Calculated properties

[DFT-r2SCAN] CaTi(SO4)3 (R3c): number of electrons in occupied 3d states per Ti atom = 1.9, occupied Ti 3d band center relative to the valence band maximum = -4.04 eV, number of electrons in occupied 3p states per S atom = 1.2, occupied S 3p band center relative to the valence band maximum = -6.10 eV, number of electrons in occupied 2p states per O atom = 4.9, occupied O 2p band center relative to the valence band maximum = -2.88 eV
[r2SCAN+U+rVV10] V3As2O9 (P4bm): stiffness coefficient c11 = 203 GPa, stiffness coefficient c12 = 66.4 GPa, stiffness coefficient c13 = 55.2 GPa, stiffness coefficient c33 = 34.4 GPa, stiffness coefficient c44 = 42.7 GPa, stiffness coefficient c66 = 92.2 GPa
[DFT-r2SCAN] HfMn4Al (F-43m): minimum Mn–Mn interatomic distance = 2.45 Å, closest Mn–Al contact distance = 2.90 Å, closest Hf–Mn contact distance = 2.91 Å
[DFT-r2SCAN] CaY2Au3 (P4/mmm): average Bader volume of Ca = 14.3 Å³, average Bader volume of Y = 15.3 Å³, average Bader volume of Au = 31.6 Å³